Computed values

the gas-phase dissociation BH2(OtBu) → BH2 + OtBu
functional: r2SCAN-D4//ωB97X-D3(BJ)
remark: not checked against measurements
0 K bond dissociation energy: 5.71 eV

Y-doped m-ZrO2 (P21/c), 18.8 cat% Y, with 4.69% compensating O vacancies, stress-free, Zr26Y6O61 SQS supercell, one configuration
functional: GGA-PBEsol
shortest axis of the pseudocubic unit cell: 5.198 Å
intermediate pseudocubic lattice parameter: 5.225 Å
length of the longest pseudocubic cell edge: 5.334 Å

aqueous cleavage of the Ge-Ge bond of Ge(GeH3)(OH)2-GeH3 (a cluster model of germanium) by F⁻ with NH4⁺, direct reaction with 1 molar preassociated etchant, no adduct formed, 3 added explicit waters, not the lowest path identified
functional: ωB97M-V/SMD//B3LYP-D4
remark: this method missed its lab check; ωB97M-V's barriers for Ge and SiGe are far above those from measured etch rates
ΔG‡(25 °C, largest rise from reactants or any earlier minimum): 117.3 kJ mol⁻¹

an O vacancy near the interface of orthorhombic Hf0.5Zr0.5O2(100) on amorphous SiO2, 1.8 Å into the amorphous SiO2 from interface 1, total charge 0, reaction: Si-Si + H2 → Si-H + H-Si
functional: HSE06 + transition-state theory with a kT/h prefactor
remark: one path at one site in one model; may include a change elsewhere in the stack; not checked against measurements
common logarithm of the forward rate coefficient in s⁻¹, with zero-point correction, at 125 °C: -17.1
common logarithm of the forward rate coefficient in s⁻¹, with zero-point correction, at 400 °C: -4.6

isolated neutral V–Re diatomic system, most stable electronic state found, E = 0 for the dissociated atoms
functional: scalar-relativistic LDA
remark: not checked against measurements; lacks spin-orbit coupling, which matters here
interaction energy at a separation of 1 Å: 118.3 eV
interaction energy at a separation of 1.1 Å: 66.25 eV
interaction energy at a separation of 1.2 Å: 34.93 eV
interaction energy at a separation of 1.3 Å: 16.08 eV
interaction energy at a separation of 1.4 Å: 5.013 eV
interaction energy at a separation of 1.5 Å: -1.215 eV

the reaction SiF3CH3* → CH3* + SiF3* on Si-terminated tetragonal MoSi2(112)
functional: RPBE//rev-vdW-DF2
transition-state energy relative to the gas-phase reactant: 1.92 eV

free-standing (011) slab of polar orthorhombic (Pca21) ZrO2 with 8 cation layers, polarization along c, H2O adsorbed on both sides, 4 per side per 38 Å² surface cell
functional: r2SCAN+rVV10
remark: not checked against measurements
E_rel of the parent crystal (reference: bulk monoclinic P21/c): 34.8 meV per cation

intermediate in the aqueous cleavage of the Si-O bond of Si(OSiH3)3-OH (a cluster model of SiO2) by HO2⁻ (keeping its O-O bond), 3 further explicit waters, etchant at 1 mol/L, associative path; at this point: adduct
functional: B3LYP-D4/C-PCM
length of the Si–O bond to the leaving group: 1.676 Å

cubic AlP, Ti in an interstitial position
functional: DD-RSH-CAM
remark: a lower state may be missing; a further charge may be stable; this method missed its lab check
lowest stable charge state: 0.00 e

bare Ru(0001) surface relative to amorphous Al2O3 with 7.2 OH nm⁻², initial uptake of bis(ethylcyclopentadienyl)ruthenium after the inhibitor 3-hexyne (100 Pa; a full layer wherever it stays), precursor partial pressure 10 Pa
functional: transition-state theory on optB88-vdW//r2SCAN+rVV10 (no better than guessing on published processes)
remark: r2SCAN+rVV10 missed its lab check on sticking probabilities; first steps on ideal surfaces, not a film's selectivity; one patch of a glass that a learned potential made; the limits are for a further step that takes 1 s or no time; the slab has a lower form; this approach missed its lab check on selectivity; uptake on Ru(0001) is rough
lower limit of the common logarithm of the Ru(0001)-to-Al2O3 uptake-rate ratio at 150 °C: -17.2
upper end of the range of log10(rate on Ru(0001) / rate on Al2O3) for uptake at 150 °C: -3.1

amorphous oxide with a metal composition of In:Ga:Zn = 1:1:4, O atom (of a hydroxyl; neighbours Ga at 1.94 Å (which has 5 O), Zn at 2.03 Å (4 O); H at 0.968 Å; 0.97 Å from the defect) at interstitial H (charge +1; as a hydroxyl; nearest metals Ga at 2.5 Å, Zn at 2.5 Å, Zn at 2.6 Å, Zn at 2.7 Å and In at 2.8 Å)
functional: LAK with a full core hole on r2SCAN geometries
remark: such values missed their lab check; a learned potential made the glass
O K-edge NEXAFS onset shift referenced to the same atom without the defect: 1.25 eV
shift in the center of gravity of the O K-edge absorption relative to the same atom without the defect: 0.75 eV

V_O near the SiO2/GaN interface on the polar faces of GaN, interface 2, GaN (000-1) (N face)/amorphous SiO2, d = 2.7 Å into the SiO2, site bonded to 2 Si atoms
functional: TASK
remark: one site in one model; shallow levels aren't counted
equilibrium charge state with EF = E_VBM of GaN: 2 e
stable charge state at the CBM of GaN: 0.00 e

Mo(110) (clean surface), reaction Hf(NMe2)4 → C8H23HfN4* + H* (by C-H scission; Hf(NMe2)4 = tetrakis(dimethylamido)hafnium) at a full inhibitor layer of pyridine (bound by pyridine → C5H4N* + ½ H2; 4.6 per nm²), 1.54 nm² surface unit cell
functional: optB88-vdW//r2SCAN+rVV10
remark: not checked against measurements
apparent barrier (transition state vs. separated reactants): 1.38 eV
activation energy from the adsorbed state: 2.26 eV
ETS(inhibited) − ETS(uninhibited), each at its best site: 4.16 eV

amorphous oxide with a metal composition of In:Ga:Zn = 4:1:1, Zn atom (bonded to 3 O and 1 H; to 4 O without the defect; 2.18 Å from the defect) at an O vacancy holding one H (charge +1; as H on metal; the missing O was bonded to 3 In and 1 Zn; nearest metals In at 2.0 Å, In at 2.2 Å, Zn at 2.3 Å, In at 2.4 Å and Zn at 3.2 Å)
functional: HSE06 on r2SCAN geometries
remark: such values missed their lab check; a learned potential made the glass
⁶⁷Zn C_Q: 38.2 MHz

MoO2(HCl)NCl on Mo/N-terminated β-Mo2N(001)
functional: RPBE//rev-vdW-DF2
remark: the same calculation in rev-vdW-DF2 missed its lab check; some starts fell apart, so it may be short-lived
E_form (ref. Mo(s), HCl(g), NH3(g), H2O(g), H2(g)): -2.32 eV

CH2NCCH* on Ni/Si-terminated NiSi(111)
functional: detailed balance with unit sticking on rev-vdW-DF2
remark: this method missed its lab check on binding energies
log10 of the thermal desorption rate constant k_des in s⁻¹ at 200 °C: -19.4
log10 of the thermal desorption rate constant k_des in s⁻¹ at 300 °C: -12.5
log10 of the thermal desorption rate constant k_des in s⁻¹ at 400 °C: -7.8